r2SCAN+rVV10 predicts that the etch step (*Si)(*SiH)2SiH + H2O(g) + H2O(g) → (*SiH)2SiH(OH) + *SiH + H2O(g) (H2O breaking the Si-Si back bond, with a second H2O as the proton's relay) on Si(110), with one H on each top Si atom (1.25 nm² cell) (remark: its k-points omit Γ, so the gap may be too wide; the saddle covers only a later part of the step) has a theoretical gap between the highest occupied and lowest unoccupied levels of the thin slab at the TS, including surface states of 1.81 eV.
DD-r2SCAN gives Li on Ga's site next to S on N's site in wurtzite GaN in P63mc (in its lowest form at each charge) (remark: not checked against measurements) a ΔV_rel (q = -1, EF = EV) of 10.8 Å^3, a relaxation volume (charge state -1, electron reservoir at the CBM) of 4.7 Å^3, a strain derivative of the defect formation energy, dE_f/dε, for biaxial tension in the (001) plane, q = -1, EF at the VBM of -180 meV/%, a strain derivative of the defect formation energy for uniaxial stress along [100] (tensile strain positive), charge state -1, EF at the VBM, minimum over defect orientations of -67 meV/% and a maximum strain derivative of the defect formation energy over orientations, uniaxial tension along [100], charge state -1, Fermi level at the VBM of -57 meV/%.
ωB97M-V/C-PCM//B3LYP-D4 with no outer waters predicts that [Cu(H2O)6]^2+ + C7H6N2 <=> [Cu(C7H6N2)(H2O)5]^2+ + H2O (aqueous) (ligand, in any protonation state: benzimidazole) (remark: the same calculation in ωB97M-V/SMD missed its lab check) has a log K for binding at 25 °C of 5.5.
HSE06-D3(BJ)//r2SCAN+rVV10 predicts that the etch reaction NiO(s) + 2 HCl(g) + NH3(g) → NiCl2(NH3)(g) + H2O(g) of periodic bulk crystal of NiO in Fm-3m (remark: only r2SCAN+rVV10 has a lab check's verdict) has an overall reaction energy per atom removed of -0.35 eV.
RPBE predicts that Si dangling bond back-bonded to two Si and one O near the HfO2/Si(001) interface (0.4 Å into the Si from interface 1, the upper (001) face of Si against HfO2, total charge 0, reaction: Si• + HCl → Si-Cl + H) (remark: one path at one site in one model; the released atom ends up bonded, not free; the start was held apart, and is no minimum; not checked against measurements) has an initial-state energy on the reaction path, measured from the bare neutral dangling bond and isolated HCl of 1.64 eV.
r2SCAN on HSE06 geometries predicts that the point defect In_C in diamond (C) (charge +1, spin 1, about C3v symmetry, nucleus: C with 3 C at 1.50 Å and 1 In at 1.88 Å, 3.14 Å from the atom with the most spin) has an atomic spin population (Voronoi partitioning) of 0.001 electrons.
r2SCAN on r2SCAN+rVV10 geometries predicts that a surface Ga atom (bonded to 3 O, and to Cl of the adsorbate; 0.1 Å below the adsorbate-free surface's top heavy atom) beside reacted Cl2 (split into Cl (on O) and Cl (on Ga)) on bare (010) face of beta-Ga2O3 (0.73 nm⁻² coverage) (remark: the surface is metastable, as it has a lower form; other products may be lower) has a Q_Bader of Ga (ground state) of 1.82 e and a Bader charge on core-ionised Ga, counting the hole's positive charge of 2.18 e.
r2SCAN predicts that a near-interface P–H complex (P on the Ge site) in GeO2/Ge(001) (z = 3.6 Å into Ge, with z = 0 at interface 1) (remark: one site in one model; this method missed its lab check) has a P–H interatomic distance, q = 0 of 1.436 Å, a harmonic ν(P-H) at charge state 0 of 2173 cm⁻¹, an anharmonic P-H stretch LVM frequency, charge state 0 of 2052 cm⁻¹, a harmonic ν̃(P–D) for defect charge 0 of 1561 cm⁻¹ and an anharmonic ν(P-D), q = 0 of 1499 cm⁻¹.
TASK on r2SCAN geometries predicts that ZnO:Tl (P63mc, [Tl] = 1.2×10²¹ cm⁻³, 2.78% of Zn sites) (neutral dopants in a periodic supercell, undoped r2SCAN lattice parameters, without SOC) (remark: not checked against measurements; its carriers are neither clearly free nor bound) has a dopant-induced VB edge shift (host-core reference) of 0.011 eV, an unfolded weight at the valence band edge Ev of 96 %, a proportion of the VBM wavefunction residing on Tl of 0.2 % and an exchange splitting of the valence band maximum (minority minus majority spin) of 0.024 eV.
DD-r2SCAN gives the point defect V_N in BN in F-43m, No. 216 (spin-polarized, total moment 0 μB at charge state +3 and 1 μB at charge state +2) a (2+/3+) triple donor level above the valence band of 0.88 eV and a (2+/3+) triple donor level below the conduction band of 5.80 eV.
RPBE on r2SCAN geometries gives La migration by the vacancy mechanism in RuTi in Pm-3m (starting from La on Ru's site and a vacancy of Ru, whose lowest pair has La moved to Ti's site) (remark: not checked against measurements; a structure wasn't relaxed in its final electronic state; may not be converged with the cell's size; the host rearranges differently round the pair and the lone vacancy) a solute–vacancy binding energy (positive = attractive) of 1.34 eV.
HSE06 gives the point defect Ta_Sb in orthorhombic Sb2Se3 (4c Wyckoff site, 5 Se neighbors, mean distance 2.84 Å) (remark: unreliable, as a larger cell changes the relaxation energy greatly) a reorganization energy for hole capture by the q = +1 defect of 0.10 eV and an average phonon energy for hole capture in charge state +1 of 19 meV.
r2SCAN+rVV10 gives Mg-Hf co-doped h-BN-like AlN (16.7% Mg, 16.7% Hf of cation sites), constrained to be planar (on a wurtzite-phase (0001) template at 0% epitaxial strain, single quasirandom Al32Mg8Hf8N48 supercell) (remark: not checked against measurements) a unit-cell parameter a of 3.236 Å and a c-axis lattice constant of 4.511 Å.
r2SCAN+rVV10 predicts that an O vacancy near the interface of La-doped HfO2/SiO2 on Si(001) (4.8 Å into the amorphous HfO2 from interface 2, the first interface of SiO2 with HfO2, total charge 0, reaction: the O vacancy + H2 → 2 H on its cations) (remark: one path at one site in one model; not checked against measurements) has an apparent reaction barrier measured from the isolated neutral site and gaseous H2 of 0.21 eV and an EFS − E(site⁰) − E(H2, gas) of -2.04 eV.
HSE06 gives a Si dangling bond (Si₂Ge back-bonds) near the interface of SiO2 with Si0.75Ge0.25(110) strained to the Si lattice (0.8 Å into the Si0.75Ge0.25 from interface 2, total charge +1, reaction: Si-H + H in a bond of the channel → bare Si + H2) (remark: one path at one site in one model; an end point may not be fully relaxed; more than one step, with one saddle converged; the reactants have a lower arrangement; this method missed its lab check) an ETS − EIS of 0.66 eV.
PBEsol ΔSCF on r2SCAN+rVV10 geometries predicts that a C atom (in CH3; bonded to 3 H, and to Ir of the surface) of the adsorbed product of the step OMe* → O* + CH3* (earlier: OMe is adsorbed alone) on clean Ir(111) (0.98 nm⁻² coverage) (remark: the product may have lower forms) has a C 1s core-level binding energy relative to EF (calibrated against one experimental peak) of 282.60 eV.
PBEsol on r2SCAN geometries predicts that Na on Si's site in IrSi in Pnma (remark: not checked against measurements; may not be converged with the cell's size) has a defect formation energy of dissolved Na, chemical potentials fixed by bulk Na and bulk Si of 3.85 eV.
transition-state theory on HSE06-D3(BJ)//r2SCAN+rVV10 predicts that the etch step HF(g) → F (on 1 In) + H (on 1 O) (HF splitting its H-F bond, starting over In and O) on F-terminated bixbyite In2O3(111) (10.1 F nm⁻²) (surface area of 1.78 nm² per cell) (remark: not checked against measurements; a higher saddle may lie on the way; the surface has many forms, and lower ones may exist) has a log10(rate/s⁻¹) per free site, from the gas at 1 Torr and 600 °C of 4.5, a log10 of the kinetic constant in s⁻¹ for the adsorbed molecule passing over the barrier at 25 °C of 2.2, a log10 of the kinetic constant in s⁻¹ for the adsorbed molecule passing over the barrier at 250 °C of 6.9 and a log10 of the kinetic constant in s⁻¹ for the adsorbed molecule passing over the barrier at 600 °C of 9.3.
r2SCAN+rVV10//rev-vdW-DF2 gives solid Cr(C6H9)(C5H5)(CO)2 (C6H9 has SMILES C1=CCCC[CH-]1) (molecular solid, space group: P21/c, formula units per primitive cell: 4) (remark: the same calculation in rev-vdW-DF2 missed its lab check on differences between like compounds; melting and decomposition are ignored) a log₁₀[p_vap(25 °C)/Pa] of -2.4, a log₁₀[p_vap(50 °C)/Pa] of -1.0, a log₁₀[p_vap(100 °C)/Pa] of 1.2, a log₁₀[p_vap(150 °C)/Pa] of 2.9 and a temperature for a sublimation pressure of 1 Torr of 398 K.
r2SCAN on HSE06 geometries gives the Al_Zr-Si_Zr complex in baddeleyite (ZrO2) (charge 0, spin 1/2, about C1 symmetry, nucleus: Zr with 7 O at 2.07 to 2.22 Å, 2.22 Å from the atom with the most spin) (remark: a lower, rearranged state exists; the isotropic part is numerically unsure by about 3 MHz; the isotropic part lacks core polarization; in a test radical the isotropic part was over 25% off the all-electron value) an isotropic hyperfine parameter a for zirconium-91 of 10.1 MHz.
RPBE//rev-vdW-DF2 predicts that the splitting of adsorbed H2 into 2 adsorbed hydrogen atoms on the molybdenum (110) surface bearing 1.7 acetylacetonate groups per square nanometer (1.75 nm² cell, acac: acetylacetonate) (remark: the search may have missed a lower arrangement of the layer; the clean surface's cell may differ in width) has a ΔΔE_TS (covered − clean, each vs. gas phase) of 0.05 eV.
HSE06 ΔSCF on r2SCAN+rVV10 geometries predicts that an O atom (bonded to C, and to Hf of the surface) of intact adsorbed CoCp(CO)2 on bare (001) surface of monoclinic HfO2 (0.95 nm⁻² coverage) (remark: not checked against measurements; the surface is metastable, as it has a lower form; a bond of the surface opens; less sure, as electrons probably drifted into a level that the hole pulls down) has a core-level O 1s binding-energy shift (relative to O bonded to C in gaseous CoCp(CO)2) of -2.02 eV.
HSE06-D3(BJ)//r2SCAN+rVV10 predicts that the reaction SiH3* → SiH2* + H* (decomposition of an adsorbed fragment; the group's H moves to a surface Ga atom that is two bonds from its site, and its Si atom bonds to a surface Sb atom that is bonded to its site) at two bonded surface atoms (Ga-SiH3 and Sb-H) on otherwise adsorbate-free GaSb(110) surface (A = 1.58 nm² per surface cell) (remark: r2SCAN+rVV10 missed its lab check on barriers) has a reaction barrier of 1.36 eV and a barrier for the reverse reaction of 0.62 eV.
HISS gives the point defect Rh_Ti in tetragonal SrTiO3 in I4/mcm, No. 140 (spin-polarized, total moment 3 μB at charge state +2 and 2 μB at charge state +1) (remark: depends on the cell's size; may include a distortion of the host itself; such values missed their lab check) an emission FWHM at 0 K for electron capture in charge state +2 of 0.55 eV.
LAK on r2SCAN geometries gives a Zn atom (bonded to 4 O; 1.72 Å from the defect) at an O vacancy (charge +2; the missing O was bonded to 1 Ga and 3 Zn; nearest metals Zn at 1.7 Å, Zn at 2.4 Å, Ga at 2.4 Å, Zn at 3.0 Å and Ga at 3.3 Å) in In-Ga-Zn oxide (amorphous, 1:1:2 metal atomic ratio) (remark: such values missed their lab check; a learned potential made the glass; includes a lasting rearrangement of the glass) a C_Q(⁶⁷Zn) of -18.9 MHz.
r2SCAN+rVV10//rev-vdW-DF2 gives the reaction Ni(iPr-dad)* + O* → Ni* + CH3CH(CH3)NCH(O)CHNCH(CH3)CH3* on Ni(111) (iPr-dad: 1,4-diisopropyl-1,4-diazabutadiene) (remark: this method puts whole depositions too far uphill) a reaction energy E_rxn, non-interacting separate adsorbates of 1.25 eV.
r2SCAN with a full core hole gives an O atom (neighbours Ga at 1.82 Å (which has 4 O), Ga at 1.91 Å (5 O), Ga at 2.01 Å (6 O)) in amorphous Ga-Zn mixed oxide with a molar Ga-to-Zn ratio of 5:1 (defect-free, melt-quenched sample 7, broadened by 1 eV, energy scale aligned to the experimental peak of ZnO) (remark: not checked against measurements; a learned potential made the glass) a X-ray absorption cross-section σ at O K-edge peak 1 of 2 of 1.07 Mb and an oxygen K-edge photoabsorption cross section at peak 2 of 2 of 1.01 Mb.
r2SCAN predicts that an extra Ag atom in hydrogenated amorphous silicon nitride (SiN:H) with 20% H (charge 0, mean over cells) (remark: the glass is a bond-switching model) has a QTAIM charge of Ag at the start of migration of 0.21 e, a total magnetic moment in the initial state of migration of 1 μ_B, a NN distance of Ag (initial state, IS, of the migration path) of 2.34 Å and an initial-state strain energy of the glass matrix for migration of 0.98 eV.
LC-ωPBE-D3(BJ)/SMD//B3LYP-D4 gives the aqueous cleavage of the Si-N bond of SiF3-NHSiF3 (a cluster model of silicon nitride) by F⁻ (3 further explicit waters, etchant at 1 mol/L, associative path) (remark: this method missed its lab check; ωB97M-V's Si-N barriers are far below those from measured etch rates) a Gibbs free energy barrier at 25 °C (largest rise from the reactants or any preceding minimum) of 52.6 kJ/mol and a log10 of the reaction rate per bond in 1/s from the Eyring equation at 25 °C with 1 M etchant of 3.6.
DD-r2SCAN predicts that the point defect V_S in sphalerite (ZnS) (spin-polarized, total moment 0 μB at charge state +2 and 1 μB at charge state +1) (remark: one charge is never the lowest (negative U)) has a (+/2+) double donor level above the valence band of 2.30 eV and a (+/2+) double donor level below the conduction band of 1.64 eV.
RPBE//r2SCAN+rVV10 gives the reaction (O)2Ti(OiPr)2* + H2O → (O)2Ti(OH)(OiPr)* + iPrOH (co-reactant's ligand exchange; following O-H* + Ti(OiPr)4 → O-Ti(OiPr)3* + iPrOH and then O-H* + O-Ti(OiPr)3* → (O)2Ti(OiPr)2* + iPrOH; the grafted Ti is bonded to two O of the surface) on hydroxylated anatase TiO2(001) with 4.7 terminal OH/nm² (A = 1.28 nm² per surface cell) (remark: not checked against measurements) an adsorption energy before reaction (negative if bound) of -0.06 eV, an energy change on going from the separated reactants to the separated products of 0.04 eV, an energy of the adsorbed products relative to the separated reactants, before desorption of 0.19 eV and a desorption energy of the volatile product of -0.15 eV.
optB88-vdW//rev-vdW-DF2 predicts that dissociation of adsorbed SiH3CH3 into adsorbed CH3 and SiH3 on the Si-terminated (112) surface of tetragonal WSi2 carrying 18.5 W atoms per nm² (in-plane cell area 1.24 nm²) (remark: the same calculation in rev-vdW-DF2 missed its lab check on clean surfaces' barriers; an adsorbed state may be short-lived; the layer is metastable; only an estimate, as no saddle converged; further bonds break past the saddle) has a reverse barrier referenced to the products adsorbed separately of 0.93 eV.